amorphous multicomponent oxide with In, Ga and Zn cations in a mole ratio of 2:3:1, O atom (bonded to 2 Ga and 1 Zn; 3.35 Å from the defect) at interstitial H (charge -1; as H on metal; nearest metals Zn at 1.7 Å, Ga at 2.0 Å, In at 2.2 Å, In at 2.3 Å and Zn at 2.9 Å) / DFT (r2SCAN) (remark: not checked against measurements; a learned potential made the glass; usually not the lowest form at this charge; without the cell's charged background, about 0.2 eV higher per unit of positive charge; with the core hole its sign may differ) / initial-state O 1s core-level binding energy shift relative to the O average in the defect-free film: 0.20 eV / initial-state chemical shift of the O 1s XPS binding energy from the same atom's defect-free value: 0.10 eV
amorphous multicomponent oxide with In, Ga and Zn cations in a mole ratio of 1:4:1, O atom (bonded to 1 In and 2 Ga; 3.63 Å from the defect) at an O vacancy holding one H (charge -1; as H on metal; the missing O was bonded to 1 In and 3 Ga; nearest metals Ga at 1.8 Å, Ga at 2.0 Å, In at 2.5 Å, Ga at 2.5 Å and Ga at 3.1 Å) / DFT (r2SCAN) (remark: not checked against measurements; a learned potential made the glass; metals trap two of the electrons, and in HSE06 such forms are almost never as stable as charge +1; without the cell's charged background, about 0.2 eV higher per unit of positive charge; with the core hole its sign may differ) / initial-state O 1s core-level binding energy shift relative to the O average in the defect-free film: -0.36 eV / initial-state chemical shift of the O 1s XPS binding energy from the same atom's defect-free value: 0.19 eV
amorphous multicomponent oxide with In, Ga and Zn cations in a mole ratio of 2:1:3, O atom (bonded to 1 Ga and 2 Zn; 2.93 Å from the defect) at an O vacancy with one H 2.2 Å away (charge -1; as H on metal; the missing O was bonded to 1 Ga and 2 Zn; the metals nearest to the vacant site are In at 1.6 Å, In at 1.8 Å, Ga at 2.5 Å, Zn at 2.6 Å and Zn at 3.2 Å) / DFT (r2SCAN) (remark: not checked against measurements; a learned potential made the glass; the structure isn't a minimum in HSE06; metals trap two of the electrons, and in HSE06 such forms are almost never as stable as charge +1; includes a lasting rearrangement of the glass; without the cell's charged background, about 0.2 eV higher per unit of positive charge; with the core hole its sign may differ) / initial-state O 1s core-level binding energy shift relative to the O average in the defect-free film: 0.02 eV / initial-state chemical shift of the O 1s XPS binding energy from the same atom's defect-free value: -0.04 eV
amorphous multicomponent oxide with In, Ga and Zn cations in a mole ratio of 1:2:1, O atom (bonded to 2 Ga and 1 Zn; 2.92 Å from the defect) at an O vacancy (charge 0; the missing O was bonded to 1 In and 3 Ga; nearest metals Ga at 1.4 Å, In at 2.0 Å, Ga at 2.3 Å, Ga at 2.6 Å and Ga at 3.5 Å) / DFT (r2SCAN) (remark: not checked against measurements; a learned potential made the glass; with the core hole its sign may differ) / initial-state O 1s core-level binding energy shift relative to the O average in the defect-free film: 0.20 eV / initial-state chemical shift of the O 1s XPS binding energy from the same atom's defect-free value: -0.25 eV